Compound	System	Method	Remark	Result
(111) surface of germanium with one Br atop every top-layer Ge atom	etch step (*Ge)3GeBr + HCl(g) → (*Ge)2GeBrCl + *GeH (HCl breaking the Ge-Ge back bond), 1.25 nm² slab cell	transition-state theory on RPBE//r²SCAN+rVV10	r2SCAN+rVV10 missed its lab check on barriers	lg(r/s⁻¹) per free surface site at 25 °C, starting from the gas at a pressure of 1 Torr -63.5; lg(r/s⁻¹) per free surface site at 250 °C, starting from the gas at a pressure of 1 Torr -35.2; lg(r/s⁻¹) per free surface site at 600 °C, starting from the gas at a pressure of 1 Torr -20.0
amorphous SiO2 with 4.1 OH per nm²	reaction (O)2SiHCl* + H2O → (O)2SiH(OH)* + HCl (co-reactant's ligand exchange; following O-H* + SiHCl3 → O-SiHCl2* + HCl and then O-H* + O-SiHCl2* → (O)2SiHCl* + HCl; the grafted Si is bonded to two O of the surface), 1.45 nm² cell	transition-state theory on RPBE//r²SCAN+rVV10	r2SCAN+rVV10 missed its lab check on barriers; one patch of a glass that a learned potential made; the saddle may be that of another motion	lg(r/s⁻¹) per vacant site for reaction from the gas phase at 100 °C and 1 Torr -10.4; lg(r/s⁻¹) per vacant site for reaction from the gas phase at 200 °C and 1 Torr -8.1; lg(r/s⁻¹) per vacant site for reaction from the gas phase at 300 °C and 1 Torr -6.5; lg(r/s⁻¹) per vacant site for reaction from the gas phase at 400 °C and 1 Torr -5.4; log10(k/s⁻¹) from the adsorbed state at 100 °C -3.6; log10(k/s⁻¹) from the adsorbed state at 200 °C -0.7